Calculated properties

* a free-standing (010) film of 6 cation layers cut from polar orthorhombic (Pca21) ZrO2, polar axis c, bare: r2SCAN on r2SCAN+rVV10 geometries (remark: not checked against measurements; it may have no barrier to the lower form; only metastable) surface formation energy (mean of both faces) 1.86 J/m2, ΔE vs. bulk monoclinic (P21/c) 569.4 meV per cation, absolute vacuum-level difference between the two surfaces 0.00 eV
* nonpolar o-phase (Pbcn) HfO2 (111) film with 5 layers of metal ions and vacuum on both sides, hkl relative to a 4.9 Å × 5.7 Å × 5.2 Å cell, unpassivated: LDA on r2SCAN+rVV10 geometries (remark: not checked against measurements; it may have no barrier to the lower form; only metastable) surface formation energy (mean of both faces) 1.57 J/m2, ΔE vs. bulk monoclinic (P21/c) 656.9 meV per cation, absolute vacuum-level difference between the two surfaces 0.00 eV
* free-standing (100) slab of antipolar orthorhombic (Pbca) Hf0.5Zr0.5O2 with 5 cation layers, 10.0 x 5.2 x 5.1 Å reference cell for hkl, interleaved Hf and Zr planes, uncovered surfaces: r2SCAN on r2SCAN+rVV10 geometries (remark: not checked against measurements; it may have no barrier to the lower form; only metastable) surface formation energy (mean of both faces) 2.06 J/m2, ΔE vs. bulk monoclinic (P21/c) 723.3 meV per cation, absolute vacuum-level difference between the two surfaces 0.30 eV
* Rh [Fm-3m], (5 5 -1) surface, unreconstructed, vicinal to (110): PBEsol (remark: not checked against measurements) surface formation energy 2.85 J/m2
* freestanding (001)-oriented film of SnO2 in the α-PbO2 structure (Pbcn, 6 cation layers thick), 4.7 × 5.7 × 5.2 Å cell setting, 2×1 lateral supercell, uptake of 3 HF per 54 Å² of each surface: r2SCAN on r2SCAN+rVV10 geometries (remark: not checked against measurements) surface formation energy (mean of both faces, relative to the crystal and free HF at 0 K) -0.14 J/m2, formation energy from bulk rutile (P42/mnm) and free HF molecules at 0 K 11.8 meV per cation, E_rel of the parent bulk (ref. bulk rutile, P42/mnm) 50.4 meV per cation, energy of adsorption on the initially bare film, per HF (negative when energetically favoured) -2.025 eV
* freestanding (110)-oriented film of GeO2 in the α-PbO2 structure (Pbcn, 4 cation layers thick), indexing cell 4.3 Å × 5.3 Å × 4.8 Å, HF uptake of 2 per 33 Å² per side: LDA on r2SCAN+rVV10 geometries (remark: not checked against measurements) surface formation energy (mean of both faces, relative to the crystal and free HF at 0 K) -0.78 J/m2, formation energy from bulk rutile (P42/mnm) and free HF molecules at 0 K -107.8 meV per cation, E_rel of the parent bulk (ref. bulk rutile, P42/mnm) 91.3 meV per cation, energy of adsorption on the initially bare film, per HF (negative when energetically favoured) -2.361 eV
* freestanding (100)-oriented film of TiO2 in the α-PbO2 structure (Pbcn, 6 cation layers thick), indexing cell 4.5 Å × 5.5 Å × 4.9 Å, H2O uptake of 1 per 27 Å² per side: r2SCAN on r2SCAN+rVV10 geometries (remark: the same calculation in r2SCAN+rVV10 missed its lab check) surface formation energy (mean of both faces, relative to the crystal and free H2O at 0 K) 0.59 J/m2, energy of adsorption on the initially bare film, per H2O (negative when energetically favoured) -1.490 eV